Within r2SCAN meta-GGA, Pd5Pt4Ag in P4/mmm is found to have a Pd-site μ_spin magnitude (incl. SOC) of 0.00 μB, a Pt-site μ_spin magnitude (incl. SOC) of 0.00 μB and a net μ_spin (SOC) of 0.00 μB per formula unit.

Br2 I1 K3 in P3̄m1, #164 was studied in r2SCAN shifted to the HSE06 gap + SOC, where its direct absorption onset at α = 1 μm⁻¹ equals 4.88 eV, its theoretical energy difference ΔE (absorption onset minus band gap) equals 0.34 eV, its direct absorption onset at α = 10 μm⁻¹ equals 6.03 eV, its direct contribution to the absorption coefficient at 589 nm equals 0.00 per μm and its ideal PCE at 0.5 μm absorber thickness (direct transitions only) equals 0.0 %.

Within r2SCAN meta-GGA, Hf3 In2 Ti3 in Immm, #71 is found to have a Vzz(In) of -12.9 ×10²¹ V/m², a (Vxx − Vyy)/Vzz at the In site of 0.03, an In quadrupolar coupling constant CQ (absolute value) of 240 MHz and a highest In NQR frequency of 40.1 MHz.

Cu3 F2 O6 Te2 in C2/m, #12 was studied in r2SCAN+U+rVV10, where its magnetic moment per atom equals 0.0 μ_B/atom.

Ti2AuGa in Cmmm was studied in r2SCAN meta-GGA, where its resistivity × MFP, worst axis equals 24.8 ×10⁻¹⁶ Ω m².

Rb1 S3 Y1 Zn1 in Cmcm, #63 was studied in r2SCAN+rVV10, where its mean atoms-in-molecules (AIM) charge on Rb equals 0.83 e, its mean atoms-in-molecules (AIM) charge on Y equals 2.03 e, its mean atoms-in-molecules (AIM) charge on Zn equals 0.85 e and its mean atoms-in-molecules (AIM) charge on S equals -1.24 e.

C1 Ge1 Ti1 V1 in P6̄m2, #187 was studied in r2SCAN meta-GGA, where its incompressibility equals 176 GPa.

Rb3NpPu3S8 in R-3m was studied in r2SCAN+rVV10, where its magnetic moment per atom equals 1.2 μ_B/atom.

Within r2SCAN meta-GGA, As4 Co3 La2 Pt1 in P4̄m2, #115 is found to have a largest local spin moment inside an integration sphere of 1.66 μB.

Within r2SCAN meta-GGA, Mg3 Pd1 Si2 Y3 in P6̄2m, #189 is found to have an unscreened Drude plasma frequency ħω_p of 2.49 eV, a minimum principal-axis bare plasma energy ħω_p,min of 1.76 eV, an energy of the lowest-lying plasmon of 13.51 eV, an absorptance averaged over the solar spectrum in the opaque limit of 49 %, a luminous transmittance of a 10 nm thick film of 24 % and a hyperbolic bandwidth of 0.00 eV.

Au1 O2 Rb5 Te1 in P4/mmm, #123 was studied in r2SCAN+rVV10 shifted to the HSE06 gap, where its RI at 589 nm (polarization ⊥ c) equals 1.84 and its RI at 589 nm (along c) equals 1.99.

K2SbF6 in P42/mnm was studied in r2SCAN meta-GGA, where its splitting between the top valence band and the next same-spin band equals 0.00 eV.

C26H20Eu2N4O18 in P-1 was studied in r2SCAN+rVV10, where its Pugh ratio (K/G) equals 2.72, its vl equals 3.77 km s⁻¹, its transverse wave speed cT equals 1.87 km s⁻¹, its mean sound velocity vm equals 2.10 km s⁻¹, its Debye temperature θD equals 290 K and its theoretical minimum κL equals 0.90 W/m-K.

Ag4 In2 La3 in C2/m, #12 was studied in r2SCAN meta-GGA (remark: metallic, and in good metals electrons carry most of the heat), where its Pugh ratio (K/G) equals 3.12, its vl equals 3.30 km s⁻¹, its transverse wave speed cT equals 1.56 km s⁻¹, its mean sound velocity vm equals 1.76 km s⁻¹, its Debye temperature θD equals 177 K and its theoretical minimum κL equals 0.41 W/m-K.

Rb2LiVBr6 in C2/m was studied in r2SCAN+U+rVV10, where its energy above hull (E_hull) equals 0.0 meV atom⁻¹ and its ρ equals 4.02 g/cm^3.

La1 S6 Y5 in C2/m, #12 was studied in r2SCAN meta-GGA, where its 5d-projected local density of states at the Fermi level per eV per lanthanum atom equals 0.80, its 4f-projected local density of states at the Fermi level per eV per lanthanum atom equals 0.22, its 4d-projected local density of states at the Fermi level per eV per yttrium atom equals 0.76 and its 3p-projected local density of states at the Fermi level per eV per sulfur atom equals 0.077.

MgCoB4 in Pbam was studied in r2SCAN meta-GGA, where its resistivity × MFP, worst axis equals 68.7 ×10⁻¹⁶ Ω m².

Within r2SCAN meta-GGA, As1 Fe1 Ge1 O1 in Pmc2₁, #26 is found to have a Vzz(Fe) of -2.79 ×10²¹ V/m², a (Vxx − Vyy)/Vzz at the Fe site of 0.20, a Vzz(Ge) of 8.66 ×10²¹ V/m², a (Vxx − Vyy)/Vzz at the Ge site of 0.21, a Ge quadrupolar coupling constant CQ (absolute value) of 41.0 MHz and a highest Ge NQR frequency of 6.81 MHz.

C₆H₆BrCdNO₃ in P1̄, #2 was studied in r2SCAN+rVV10, where its theoretical smallest direct band-gap energy Eg,dir equals 3.68 eV.

Gd1 K1 O2 in R3̄m, #166 was studied in r2SCAN meta-GGA, where its site-averaged Gd spin moment (incl. induced contributions) equals 7 μB.

BiFeO3 in R-3 was studied in r2SCAN+U, where its energy above hull (E_hull) equals 72 meV atom⁻¹, its ρ equals 6.66 g/cm^3 and its formation energy per atom including spin-orbit coupling equals -1.392 eV atom⁻¹. When BiFeO3 (rhombohedral R3c) is measured, the density is 8.33 g/cm³ (powder, X-ray density, XRD Rietveld).

Within HSE06 hybrid DFT, Li1 S2 Tb1 in R3̄m, #166 (remark: 4f levels left out) is found to have a theoretical band gap Eg of 2.8 eV.

Co2 Ni9 Pd1 in P4/mmm, #123 was studied in r2SCAN meta-GGA, where its incompressibility equals 211 GPa.

Al1 Au6 Pd1 in Amm2, #38 was studied in r2SCAN meta-GGA, where its elastic stiffness C44 equals 10.9 GPa, its elastic stiffness C55 equals 39.8 GPa and its elastic stiffness C66 equals 53.7 GPa.